Calculations on OH/NH-terminated β-Si₃N₄(0001) with 6.0 OH nm⁻² and 6.0 NH nm⁻² with PBEsol ΔSCF on r2SCAN+rVV10 geometries (remark: its lab check passed, but had no case like this; the surface is metastable, as it has a lower form) yield a core-level Si 2p3/2 binding energy (interior line, about 4 Å deep, from the vacuum level, calibrated to one measured line) of 106.93 eV and a core-level N 1s binding energy (interior line, about 4 Å deep, from the vacuum level, calibrated to one measured line) of 402.92 eV. With HSE06 ΔSCF on r2SCAN+rVV10 geometries, we obtain for a Si atom (bonded to 4 O) of intact adsorbed Si(OEt)4 on clean α-Al₂O₃(0001) (surface coverage 0.73 nm⁻²) (remark: its lab check passed, but had no case like this) a core-level Si 2p3/2 binding energy (from the vacuum level of the adsorbate-free surface, calibrated to one measured line) of 108.40 eV. With r2SCAN ΔSCF on r2SCAN+rVV10 geometries, we obtain for a surface Si atom (bonded to 3 Co, and to Cl and Mo of the adsorbate; 0.3 Å above the adsorbate-free surface's top heavy atom) beside reacted MoCl5 (split into Cl3Mo (on Co and Si), Cl (on Co and Si) and Cl (on Si)) on bare CoSi2(111), ending in a Si-Co-Si trilayer (coverage 0.91 per nm²) (remark: its lab check passed, but had no case like this; other products may be lower) a core-level Si 2p3/2 binding energy (from the Fermi level, calibrated to one measured line) of 99.51 eV, a core-level Si 2p3/2 binding-energy shift (relative to the substrate's own line) of 0.12 eV, an initial-state part of the Si 2p3/2 shift (relative to the substrate's own line) of 0.18 eV and a final-state (screening) part of the Si 2p3/2 shift (relative to the substrate's own line) of -0.06 eV. Calculations on a surface Si atom (bonded to 4 Si; 3.3 Å below the surface's top heavy atom; one of 8 alike) of Si(100)-(2×1):Br with Br–Si–Si–Br dimers with r2SCAN ΔSCF on r2SCAN+rVV10 geometries (remark: its lab check passed, but had no case like this) yield a core-level Si 2p3/2 binding energy (from the vacuum level, calibrated to one measured line) of 104.61 eV, a core-level Si 2p3/2 binding-energy shift (relative to the substrate's own line) of -0.07 eV, an initial-state part of the Si 2p3/2 shift (relative to the substrate's own line) of -0.11 eV and a final-state (screening) part of the Si 2p3/2 shift (relative to the substrate's own line) of 0.04 eV.